{"formula": "orthorhombic molybdenum cobalt boride (MoCoB3)", "sg": "Cmcm", "xc": "r2SCAN", "shear modulus [GPa]": 186, "elastic modulus (E) [GPa]": 467, "Poisson's ratio": 0.26, "density [g cm⁻³]": 7.49, "hydrostatic bulk modulus [GPa]": 320, "elastic anisotropy (universal index)": 0.03}